DFT results

crystal & space group & case & functional & H₂O adsorption energy ΔE_ads in the molecular state from r2SCAN [eV] \\
\hline
tetragonal Ta₄FeSi & P4/mcc & (110)-oriented surface & r²SCAN & -1.09 \\
Ni2HfSi & Pnma & (101) surface & r²SCAN & -1.26 \\
tetragonal Ir₄Ge₅ & P4̄c2 & (112)-oriented surface & r²SCAN & -0.71 \\
monoclinic Cd₂Sn₂Sb₃As & C2 & (110)-oriented surface & r²SCAN & -0.54 \\
monoclinic Hf₂Ti₃Ge₄ & P2₁/c & (100)-oriented surface & r²SCAN & -1.19 \\
orthorhombic Dy₂ThGa₄ & Immm & (001)-oriented surface & r²SCAN & -0.89 \\
Zr3GaC & Cmcm & (011) surface & r²SCAN & -1.29 \\
rhombohedral TiNb₂C₂ & R3̄m & (011̄5)-oriented surface & r²SCAN & -0.79 \\
TiW3 & Immm & (001) surface & r²SCAN & -0.62 \\
tetragonal NpFe₄Al₈ & I4/mmm & (110)-oriented surface & r²SCAN & -0.45 \\
NbCo2B4 & Immm & (112) surface & r²SCAN & -0.90 \\
tetragonal Ta₃MnRu₄ & P4/mmm & (100)-oriented surface & r²SCAN & -1.04 \\
B2 USb & - & (110)-oriented surface & r²SCAN & -0.88 \\
Cu2CdGeTe4 & I-42m & (001) surface & r²SCAN & -0.37 \\
orthorhombic HfZrIr & Fmmm & (311)-oriented surface & r²SCAN & -1.07 \\
Nb2AlC MAX phase & P63/mmc & (10-10) surface & r²SCAN & -0.76 \\
HfZr2C3 & P-3m1 & (10-12) surface & r²SCAN & -0.70 \\
trigonal Cu₇Si₂ & P3̄m1 & (101̄0)-oriented surface & r²SCAN & -0.37 \\
tetragonal YCoIn₅ & P4/mmm & (112)-oriented surface & r²SCAN & -0.88 \\
tetragonal Zr₄Fe₄Ge₇ & I4/mmm & (100)-oriented surface & r²SCAN & -1.10 \\
cubic Li₁₅Sn₄ & I4̄3d & (110)-oriented surface & r²SCAN & -1.08 \\
FeCo3 & Pm-3m & (111) surface & r²SCAN & -0.53 \\
La3Mn4Sn4 & Immm & (011) surface & r²SCAN & -0.90 \\
hexagonal Hf₂Sn & P6₃/mmc & (112̄0)-oriented surface & r²SCAN & -0.84 \\
orthorhombic Tm₅IrSb₂ & Pbam & (100)-oriented surface & r²SCAN & -0.99 \\
triclinic Mn₁₃Ge₂ & P1̄ & (001)-oriented surface & r²SCAN & -0.73 \\
tetragonal BaZn₁₂ & I4/mmm & (101)-oriented surface & r²SCAN & -0.66 \\
orthorhombic Ir₅Pd & Cmmm & (131)-oriented surface & r²SCAN & -0.48 \\
L12 CoPt₃ & - & (111)-oriented surface & r²SCAN & -0.55 \\
Zr5FeSb3 & P63/mcm & (10-10) surface & r²SCAN & -1.07 \\
tetragonal Nb₃B₂ & P4/mbm & (201)-oriented surface & r²SCAN & -0.97 \\
orthorhombic MoIr₂ & Pnma & (010)-oriented surface & r²SCAN & -0.91 \\